A (110)-oriented surface of tetragonal Ru3Ta5 [#123] (6.7 Å film) was studied in GGA-PBEsol, where its computed bandgap energy equals 0.0 eV.
Within GGA-PBEsol, a Ti dopant on a Mn site (Ti_Mn) in tetragonal MnB [#141] (1 in 16) is found to have a ΔE_sub of -0.7 eV.
Within rev-vdW-DF2, a nanosheet of monoclinic Pt2S3Se [#12] (2 layers) (remark: doubtful: two programs disagree under rev-vdW-DF2) is found to have a computed minimum vertical band gap of 1.198 eV.
An O dopant on a F site (O_F) in orthorhombic LaSF [#62] (1 in 8) was studied in AM05, where its total magnetization of the cell equals 0.999 μB and its maximum local spin moment equals 0.314 μB.
Within r²SCAN, the (100) surface of VMoTaO6 [P-421m] (7.1 Å film) is found to have an EA of 5.1 eV.
The (001) surface of CsAuTeSe2 [C2/c] (14.5 Å film) was studied in HSE, where its computed bandgap energy equals 2.2 eV.
A (110)-oriented surface of tetragonal RuTaHf2 [#123] (9.1 Å film) was studied in HSE, where its computed bandgap energy equals 0.0 eV.
Within HSE12s, the (110) surface of HgZnTe2 [I-42d] (8.9 Å film) (remark: doubtful: it includes the strain energy of another functional's geometry) is found to have a specific surface energy of 0.2 J m-2.
Within HSE06+D3(BJ), a nanosheet of triclinic PtTeSe4 [#2] (2 layers) is found to have a VBM depth below vacuum of 5.5 eV.
A Ga dopant on a Cd site (Ga_Cd) (next to 4 S) in trigonal Zn3CdS3Se [#156] (1 in 8) was studied in SevenNet-l3i5 (machine-learned potential), where its ΔE_sub equals -0.1 eV.
Neutral Ru on the Si site (Ru_Si) in tetragonal Ru3Sc4Si [#123] (32-atom cell) was studied in r²SCAN, where its average displacement of first-nearest-neighbor atoms away from the defect site equals 0.000 Å and its maximum displacement of a host atom from its unrelaxed position equals 0.096 Å.
Within r²SCAN, Ag2HgBr4 [I-42m] is found to have a mean atomic volume of 32 A^3/atom.